Within HSE06+D3, GeILaZn in R-3m is found to have a calculated energy band gap of 1.0 eV.
Within r²SCAN, MnFeCd in Pnma is found to have a magnetization M of 2.2 μ_B/atom.
Pt4Co4Ga intermetallic in I4/mmm was studied in HSE, where its magnetization M equals 1.1 μ_B/atom.
HfZrTi2V2Ru2 in P-4m2 was studied in GGA-PBEsol, where its density of states within about 0.4 eV of the Fermi energy equals 1.059 states/eV per atom and its max. atomic spin moment m_s equals 1.644 μB.
C4NTi5 in Immm (ε_biax = +0.75% in the (010) plane) was studied in GFN1-xTB (tight binding), where its strain energy equals 1.746 meV atom⁻¹ and its ⟨σ_∥⟩ (tension positive) equals 3.460 GPa.
ZrTiSe4 in P2/m was studied in vdW-DF-C09, where its density of states within about 0.2 eV of the Fermi energy equals 0.207 states/eV per atom.
Within HSE06@PBE, the potassium lanthanum tin oxide KLaSn2O6 in P4/mmm (+1.2% strain applied along the [100] axis) is found to have a calculated minimum direct band gap of 3.671 eV.
BaFeIrO6 in P312 (at 1.5 GPa) was studied in GGA-PBEsol, where its atomic volume equals 14 Å^3/atom.
Within GGA-PBEsol, TaRhCoPt in Pmmm (remark: without LO-TO splitting) is found to have a highest phonon wavenumber at q = 0 (without LO–TO splitting) of 228 cm^-1.
AlAuGeSe4 in I-4 was studied in r²SCAN, where its lowest optical-branch frequency at the BZ center (negative for an imaginary mode) equals 29.03 cm^-1.
Within RS-DDH, ordered CdSe0.5Te0.5 in P3m1 (+3% shear deformation between [0001] and [11-20]) is found to have a calculated energy band gap of 1.1 eV.
HfS2SnTe2 in P-3m1 (ε_biax = -1% in the (0001) plane) was studied in r2SCAN+D3(BJ), where its density of states within about 0.2 eV of the Fermi energy equals 0.179 states/eV per atom and its ⟨σ_∥⟩ (tension positive) equals -1.299 GPa.
ordered In0.6Ga0.4As in C2 was studied in SevenNet-l3i5 (machine-learned potential), where its lowest optical-branch frequency at the BZ center (negative for an imaginary mode) equals 65.02 cm^-1.
T′-La2CuO4 in I4/mmm (+3.6% shear strain between [001] and [110]) was studied in mBEEF, where its density of states within about 0.2 eV of the Fermi energy equals 0.108 states/eV per atom, its strain energy equals 2.248 meV atom⁻¹ and its shearing stress equals 1.429 GPa.
Nb2NiAl3 intermetallic in P63/mmc was studied in MACE-MPA-0 (machine-learned potential), where its ΔE_f equals -0.5 eV/atom.
Within HSE06+D3, C7H7NO2S4 in P21/c is found to have a minimum first-shell coordination distance d_min of S of 1.709 angstrom and a maximum first-shell S–neighbour separation r_max of 1.750 angstrom.
Be2Cd3SSe4 in I-4m2 was studied in GW (G₀W₀@PBEsol), where its calculated minimum direct band gap equals 1.815 eV.
Within r²SCAN, PoY in P63/mmc (remark: without LO-TO splitting) is found to have a highest phonon wavenumber at q = 0 (without LO–TO splitting) of 149 cm^-1.
As2CoMg2O8 in P-1 was studied in AM05, where its magnetization M equals 0.2 μ_B/atom.
Rb2UBr6 in Fm-3m was studied in GGA-PBEsol, where its ΔE_f equals -1.6 eV/atom.
Within GGA-PBEsol, the copper lead fluoride CuPbF6 in P-31c is found to have a ΔE_f of -1.7 eV/atom.
Within rMS-RPBEl, Y2BiN2 in I4/mmm is found to have a ΔE_f of -0.7 eV/atom.
Fe3Rh5 intermetallic in P4/mmm was studied in PBEsol+DMFT, where its largest local d moment surviving at long times in the paramagnet equals 1.940 μB, its largest unscreened (instantaneous) d-shell local moment equals 2.495 μB and its quasiparticle mass enhancement factor m*/m_b equals 3.321.
Within MACE-MPA-0 (machine-learned potential), FeZn6 intermetallic in Fm-3m (ε_biax = +3% in the (111) plane) is found to have a strain energy of 13.57 meV atom⁻¹ and a ⟨σ_∥⟩ (tension positive) of 4.479 GPa.